First-principles data

YScNi2Si4 [Amm2] | r2SCAN | plasma frequency 4.61 eV | rms Fermi velocity 6.03 ×10⁵ m/s | resistivity times mean free path 14.9 ×10⁻¹⁶ Ω m² | lowest plasma frequency 3.87 eV | highest plasma frequency 4.96 eV | resistivity times mean free path along best axis 13.2 ×10⁻¹⁶ Ω m²
Zn2GaSbO6 [R3] | r2SCAN | hole mass (in the ab plane) 2.8 m_e | hole mass (along c) 5.4 m_e
Ti3GeN [Cmcm] | r2SCAN | elastic constant (C11) 278 GPa | elastic constant (C12) 139 GPa | elastic constant (C13) 127 GPa | elastic constant (C22) 237 GPa | elastic constant (C23) 115 GPa | elastic constant (C33) 360 GPa
C9H17NO6 [P21] | r2SCAN+rVV10 | electrons per atom (filled shells, N 2p) 3.7 | band centre from the valence band top (filled shells, N 2p) -6.58 eV